Simulation summary

* A15 Zr3Sn, (1 0 0) surface plane: r2SCAN surface energy γ 1.6 J m⁻²